Formula	Space group	System	Theory	Remark	Result
tetragonal Ti$_3$PtZn$_2$ intermetallic	P4mm, no. 99	-	r²SCAN	-	elastic constant C33 189.9 GPa; elastic constant C44 104.2 GPa; Poisson's ratio (Hill average) 0.300
monoclinic WAlO$_4$ (tungsten aluminum oxide)	C2/m, no. 12	+1% (010) biaxial strain	GGA-PBEsol	-	calculated smallest direct gap 1.082 eV
Au2Ni4In2BC	I4/mmm	-	HSE	-	density of states within about 0.2 eV of the Fermi level 0.267 states/eV per atom
orthorhombic AlHI	Immm, no. 71	-	HSE	-	calculated band gap 0.99 eV
rhombohedral CaZnAsCl	R$\bar{3}$m, no. 166	-	rVV10	without LO-TO splitting	top optical phonon 260 cm⁻¹
hexagonal Y$_2$Ni$_2$GeSi	P$\bar{6}$m2, no. 187	-	GGA-PBEsol	-	bulk modulus 103 GPa
orthorhombic AlVO$_4$ (aluminum vanadium oxide)	Cmcm, no. 63	-	GGA-PBEsol	-	hole mass (harmonic mean over directions) 1.876 m_e; shear modulus (Hill average) 70.26 GPa; Young's modulus (Hill average) 174.7 GPa; Poisson's ratio (Hill average) 0.243; longitudinal speed of sound in a polycrystal 7.545 km/s
Au3Ge	Pm-3m	-	GGA-PBEsol	-	lowest optical phonon at the zone centre (negative if imaginary) 49.61 cm⁻¹
MgZn3Se2Te2	P3m1	at 2 GPa	HSE	-	lattice constant a 4.168 Å; lattice constant c 13.87 Å; density 5.042 g/cm³; mean distance to the nearest neighbour 2.525 Å; shortest distance from Mg to its first shell of neighbours 2.676 Å; longest distance from Mg to its first shell of neighbours 2.751 Å
tetragonal Fe$_8$Ga intermetallic	I4/mmm, no. 139	-	GGA-PBEsol	-	lowest optical phonon at the zone centre (negative if imaginary) 112.1 cm⁻¹
triclinic AlIn$_5$SbAs$_5$	P1, no. 1	-	WC	doubtful: it includes the strain energy of another functional's geometry	energy of mixing from In6SbAs5 and Al6SbAs5 in the Cm structure 4.345 meV/atom
trigonal W$_2$Al intermetallic	P$\bar{3}$m1, no. 164	-	GGA-PBEsol	-	elastic constant C13 123.1 GPa; elastic constant C33 473.6 GPa; elastic constant C44 80.43 GPa; Drude plasma energy (mean over directions) 6.072 eV; Drude plasma energy (in the basal plane) 6.337 eV; Drude plasma energy (along c) 5.506 eV